Computed values

Compound & Symmetry & Case & Functional & Remark & ΔE$_{sub}$ [eV] \\
\hline
famatinite (Cu$_3$SbS$_4$) & - & Zr-on-Sb substitution (ZrSb), 1 in 4 & SCAN+rVV10 & doubtful: it includes the strain energy of another functional's geometry & -4.1 \\
Ag$_2$HgGeSe$_2$Te$_2$ & C2 & Cu-on-Hg substitution (CuHg), 1 in 4 & SevenNet-0 (machine-learned potential) & - & 0.3 \\
Na$_2$AgSbCl$_6$ & R3 & Mn-on-Ag substitution (MnAg), 1 in 4 & DFT (r2SCAN) & - & -0.4 \\
TiTa$_4$Mo$_5$ & P4/mmm & vanadium-on-Ti substitution, 1 in 4 & DFT (PBEsol) & - & 0.0 \\
Ba2Ag4SbAs3 & C222 & Pb substituting for As (5-fold site), 1 in 9 & hybrid DFT (HSE06) & doubtful: it includes the strain energy of another functional's geometry & 1.3 \\
Y$_3$Rh$_2$NiIn$_3$ & P31m & Lu-on-Y substitution (LuY), 1 in 9 & r²SCAN+rVV10 & - & 0.1 \\
Ta$_2$Rh$_5$Ni & Pbam & Fe-on-Ni substitution (FeNi), 1 in 4 & r²SCAN+rVV10 & - & 0.3 \\
CoPd$_3$Si$_4$ & Pm & Au-on-Co substitution (AuCo), 1 in 4 & DFT (r2SCAN) & - & 1.3 \\
HfS3 & P21/m & La substituting for Hf, 1 in 8 & HSE06+D3(BJ) & doubtful: it includes the strain energy of another functional's geometry & 0.7 \\
ScAu$_2$AgGa$_2$ & P-3m1 & Zr-on-Sc substitution (ZrSc), 1 in 6 & DFT (r2SCAN) & - & 0.5 \\
MgMoN2 & P63/mmc & La substituting for Mo, 1 in 8 & DFT (r2SCAN) & - & 6.0 \\
Hf$_2$PdCu$_2$ & P4/mbm & Ni-on-Pd substitution (NiPd), 1 in 6 & hybrid DFT (HSE06) & - & 1.3 \\
SiBiTe3 & - & Ge substituting for Bi in a sheet, 1 in 6 & hybrid DFT (HSE06) & doubtful: it includes the strain energy of another functional's geometry & 1.1 \\
NbRhCu$_4$ & F-43m & Ir-on-Rh substitution (IrRh), 1 in 4 & DFT (r2SCAN) & - & -0.1 \\
TaRh$_2$Zn & I4/mmm & Cu-on-Zn substitution (CuZn), 1 in 8 & hybrid DFT (HSE06) & doubtful: it includes the strain energy of another functional's geometry & 0.5 \\
ζ-niobium(V) oxide & - & Ni-on-Nb substitution (NiNb), 1 in 8 & r²SCAN+rVV10 & doubtful: it includes the strain energy of another functional's geometry & 10.0 \\